DFT results

* ZrNbTlC (space group P$\bar{6}$m2): DFT-r2SCAN theoretical energy gap 0.0 eV
* Na$_2$CaTl (space group P4mm): r2SCAN+rVV10 theoretical energy gap 0.0 eV
* Na$_2$ScIO$_6$ (space group R$\bar{3}$): G0W0 with spin-orbit coupling theoretical energy gap 5.2 eV
* La$_4$MgO$_6$Te (space group P4/mmm): DD-r2SCANH with spin-orbit coupling theoretical energy gap 2.6 eV
* CdHfF$_6$ (space group R$\bar{3}$): DFT-HSE06 theoretical energy gap 8.0 eV
* PbTiO3 (space group R3m): DFT-HSE06 theoretical energy gap 3.4 eV
* Sr$_3$Au$_2$O$_6$ (space group Pmmm): an optimally tuned hybrid with spin-orbit coupling theoretical energy gap 4.0 eV
* SbO$_2$(OH) (space group Cc): DFT-HSE06 theoretical energy gap 3.2 eV
* lithium aluminum molybdate (space group P$\bar{3}$m1): DFT-HSE06 theoretical energy gap 5.3 eV
* Mg2P2Se6 (space group R-3): DFT-HSE06 theoretical energy gap 2.9 eV
* Ca$_2$RhH$_5$ (space group I4mm): G0W0 with spin-orbit coupling theoretical energy gap 1.6 eV
* monoclinic scandium oxyfluoride: DFT-r2SCAN theoretical energy gap 5.0 eV